DFT results

HSE06 + transition-state theory with a kT/h prefactor gives a dangling bond of Si3≡Si• type near the Si(001)/HfO2 interface (0.7 Å into the Si from interface 2, the lower (001) face of Si against HfO2, total charge 0, reaction: Si• + NH3 → Si-NH2 + H) (remark: one path at one site in one model; the released atom ends up bonded, not free; more than one step, with one saddle converged; not checked against measurements) a log10(k_forward [s⁻¹]), ZPE included, at 125 °C of 2.2, a log10(k_forward [s⁻¹]), ZPE included, at 400 °C of 6.8, a log10(k_reverse [s⁻¹]) at 125 °C, incl. ZPE of -1.2 and a log10(k_reverse [s⁻¹]) at 400 °C, incl. ZPE of 4.8.
RPBE + transition-state theory with a kT/h prefactor gives a near-interface Si dangling bond with three C neighbours at nitrided SiO2 on the (0001) and (000-1) faces of 4H-SiC (0.7 Å into the 4H-SiC from interface 1, the Si face, (0001), of 4H-SiC against nitrided SiO2, total charge 0, reaction: Si-H → bare Si + H in a nearby bond) (remark: one path at one site in one model; the bonds that change differ from those named; the same calculation in HSE06 missed its lab check) a log10(k_forward [s⁻¹]), ZPE included, at 125 °C of -41.0, a log10(k_forward [s⁻¹]), ZPE included, at 400 °C of -18.7, a log10(k_reverse [s⁻¹]) at 125 °C, incl. ZPE of 7.8 and a log10(k_reverse [s⁻¹]) at 400 °C, incl. ZPE of 10.1.
r2SCAN + transition-state theory with a kT/h prefactor predicts that an N dangling bond (backed by two Si) near the interface of nitrided SiO2 on Si0.75Ge0.25(110) strained to Si (0.3 Å into the amorphous SiO2 from interface 2, total charge 0, reaction: N-H → bare N + H in a nearby bond) (remark: one path at one site in one model; the bonds that change differ from those named; not checked against measurements) has a log10(k_forward [s⁻¹]), ZPE included, at 125 °C of -23.0, a log10(k_forward [s⁻¹]), ZPE included, at 400 °C of -8.1, a log10(k_reverse [s⁻¹]) at 125 °C, incl. ZPE of -15.0 and a log10(k_reverse [s⁻¹]) at 400 °C, incl. ZPE of -3.4.
HISS + transition-state theory with a kT/h prefactor predicts that a Si dangling bond (backed by two Si and one O) near the interface of HfO2/SiO2 on Si(001) (0.5 Å into the Si from interface 4, the lower (001) face of Si against SiO2, total charge 0, reaction: Si• + H2 → Si-H + H) (remark: one path at one site in one model; the released atom ends up bonded, not free; the same calculation in HSE06 missed its lab check) has a log10(k_forward [s⁻¹]), ZPE included, at 125 °C of 2.0 and a log10(k_forward [s⁻¹]), ZPE included, at 400 °C of 6.7.